{"formula": "monoclinic HfO2", "sg": "P21/c, No. 14", "case": "Li_i-Y_Hf, charge -1, spin 1/2, about C1 symmetry, nucleus: Hf with 7 O at 2.05 to 2.23 Å, 3.31 Å from the atom with the most spin", "xc": "HSE", "remark": "this charge is never the stable one", "Voronoi atomic spin population ρ [electrons]": 0.030, "spin-up minus spin-down s occupation in the atom's PAW sphere [electrons]": 0.001, "d-projected spin magnetization within the atom's PAW sphere [electrons]": 0.029}
{"formula": "3C-SiC", "sg": "F-43m, No. 216", "case": "Be_Si, 3C polytype, charge 0, spin 1, about C2v symmetry, nucleus: C with 1 Be at 1.79 Å and 3 Si at 1.86 to 1.87 Å, 3.16 Å from the atom with the most spin, mean of 2 alike", "xc": "r2SCAN on HSE06 geometries", "Voronoi atomic spin population ρ [electrons]": 0.123}